DFT results

Cu2SiSe3 [Cm], Cm order / DFT-LDA (remark: doubtful: it includes the strain energy of another functional's geometry) / energy relative to the Cc order: 88.83 meV/atom
Zn2HgTe3 [Cm], Cm order / sX-LDA (remark: doubtful: it includes the strain energy of another functional's geometry) / energy relative to the Cc order: 5.559 meV/atom
Hg3SeTe2 [Cm], Cm order / GGA-PBEsol / energy relative to the Cc order: 3.899 meV/atom
WTa3As4 [P-1] / TM (remark: doubtful: it includes the strain energy of another functional's geometry) / energy relative to the Cc order: 2.444 meV/atom
GaAlSSe2 [Cm], Cm order with 71% unlike pairs / HSEsol (remark: doubtful: it includes the strain energy of another functional's geometry) / energy relative to the Cc order: -0.104 meV/atom
Mg3S2Se [Cm] / PET-OMAD-S+D3(BJ) (machine-learned potential) / energy relative to the Cc order: 2.479 meV/atom
Cu2SiTe3 [Cm], Cm order / DFT-LDA (remark: doubtful: it includes the strain energy of another functional's geometry) / energy relative to the Cc order: 66.76 meV/atom
HgZnSeTe [P1], P1 order with 58% unlike pairs / GGA-PBEsol / energy relative to the Cc order: 9.248 meV/atom